DFT results

We ran PBEsol+SOC on LaCuCoP$_2$ [I$\bar{4}$m2] and found that its density of states within about 0.2 eV of the Fermi level is 0.505 states/eV per atom.